(NO2)OsF6 (Cmmm, no. 65)
functional: HSE06 hybrid DFT
calculated band gap: 3.60 eV

HfNbAl6 (P4/mmm)
functional: r2SCAN meta-GGA
calculated band gap: 0.00 eV

Rb2KScBr6 (P21/c)
functional: HSE06 hybrid DFT
calculated band gap: 4.85 eV

Sb3TeSe3 (I-43m, no. 217)
functional: r2SCAN+rVV10
calculated band gap: 0.00 eV

NaCa2YCl8 (P2/m, no. 10)
functional: r2SCAN+rVV10
calculated band gap: 5.28 eV

K2LaSmS4 (P2/m, no. 10)
functional: HSE06 hybrid DFT
remark: 4f levels left out
calculated band gap: 3.28 eV

Na3YPu2Te6 (C2/m, no. 12)
functional: HSE06 hybrid DFT
calculated band gap: 1.74 eV

Ba2Ti3Se8 (C2/m)
functional: HSE06 hybrid DFT
calculated band gap: 1.10 eV

Ho6Ni2Ga (Immm, no. 71)
functional: r2SCAN meta-GGA
remark: 4f levels left out
calculated band gap: 0.00 eV

Pb2Mn2O5 (Pnma, no. 62)
functional: r2SCAN+U
calculated band gap: 0.49 eV

C18H12F4I2N2 (P-1)
functional: HSE06 hybrid DFT
calculated band gap: 4.30 eV

RaBrF (P4/nmm)
functional: HSE06 hybrid DFT
calculated band gap: 6.13 eV

Na2MgHfO4 (P2/m, no. 10)
functional: r2SCAN meta-GGA
calculated band gap: 4.59 eV

RhCu (P4/nmm, no. 129)
functional: r2SCAN meta-GGA
calculated band gap: 0.00 eV

AgTe5 (Cmcm, no. 63)
functional: HSE06 hybrid DFT
calculated band gap: 0.00 eV

VOF (Pmn21)
functional: HSE06 hybrid DFT
calculated band gap: 2.07 eV

Ba2CuZnMn2F14 (C2/c, no. 15)
functional: HSE06 hybrid DFT
calculated band gap: 3.73 eV

Tl2CaSnCl6 (R3, no. 146)
functional: HSE06 hybrid DFT
calculated band gap: 4.01 eV

C12H10CuN2O8 (P-1)
functional: r2SCAN+rVV10
calculated band gap: 1.71 eV

Ac4N2Te2S (C2/m, no. 12)
functional: HSE06 hybrid DFT
calculated band gap: 1.52 eV

Cs3RbAu2P2 (Pm, no. 6)
functional: HSE06 hybrid DFT
calculated band gap: 1.28 eV

Sr2Al3 (Fdd2, no. 43)
functional: r2SCAN meta-GGA
calculated band gap: 0.00 eV

Sr2MgPd4Ge3 (P-4m2)
functional: r2SCAN meta-GGA
calculated band gap: 0.00 eV

K2YPaSe4 (P2/m, no. 10)
functional: HSE06 hybrid DFT
calculated band gap: 0.00 eV

Ca8AuAs5 (I-4, no. 82)
functional: r2SCAN+rVV10
calculated band gap: 1.18 eV

Sc2Fe3Si (R-3m, no. 166)
functional: r2SCAN meta-GGA
calculated band gap: 0.00 eV

EuInI3 (Cmcm, no. 63)
functional: HSE06 hybrid DFT
calculated band gap: 2.82 eV

KGaUBr6 (P-31c)
functional: HSE06 hybrid DFT
calculated band gap: 2.60 eV

La3Cu4As4O2 (I4/mmm)
functional: r2SCAN meta-GGA
calculated band gap: 0.00 eV

C12H11ClN2O8 (C2/c, no. 15)
functional: HSE06 hybrid DFT
calculated band gap: 4.73 eV

CsLiPbCl6 (P312, no. 149)
functional: HSE06 hybrid DFT
calculated band gap: 2.96 eV

Th(SO4)(TeO3) (P21/c)
functional: HSE06 hybrid DFT
calculated band gap: 5.84 eV